Ti₂HfCN₂ (P3m1), neutral Ti monovacancy (VTi) (next to 3 C and 3 N), 24-atom cell by DFT (PBEsol) → mean outward shift of the defect site's first shell of neighbours 0.079 Å, largest shift of a host atom 0.107 Å
Ti₄CN₃ (Cmmm), neutral Ti monovacancy (VTi) (next to 1 C and 5 N), 32-atom cell by DFT (r2SCAN) → mean outward shift of the defect site's first shell of neighbours 0.080 Å, largest shift of a host atom 0.096 Å